Simulation summary

| formula | space group | system | theory | result |
|---|---|---|---|---|
| K3Nb2BiO9 | P-3m1 | S replacing O (S_O) (next to 2 Nb), 1 of 18 replaced | r²SCAN | lattice constant a 5.801 Å; lattice constant c 7.114 Å; mean distance from the doped site to its 2 nearest neighbours 2.390 Å; change in volume per atom 4.572 % |
| InGa5P3As3 | Pmm2 | neutral Ga vacancy defect (v_Ga) (next to 3 As and 1 P), periodic cell with 24 atoms | GGA-PBEsol | calculated widest gap near the Fermi level 0.404 eV; calculated gap between filled and empty levels 0.000 eV |